First-principles data

When DyZn5 (P6/mmm) is calculated with r²SCAN, the Dy 5d partial density of states at the Fermi level per eV per Dy atom is 0.82 and the Zn 3d partial density of states at the Fermi level per eV per Zn atom is 0.007.
When RbPbBiO3 (P21/m) is calculated with HSE, the computed smallest direct gap is 3.06 eV, the computed band gap including spin-orbit coupling is 2.32 eV and the computed spin-orbit-corrected direct band-gap energy is 2.92 eV.
We ran r2SCAN+U+rVV10 on Pb5CuBr12 (C2/m) and found that its μ_Cu is 0.50 μB.
We ran r2SCAN+rVV10 on RbTl2VSe4 (I-42m) and found that its VBM-referenced center of mass of the occupied V 3d partial DOS is -1.62 eV, its Se 4p orbital occupancy per atom is 4.5 and its VBM-referenced center of mass of the occupied Se 4p partial DOS is -1.57 eV.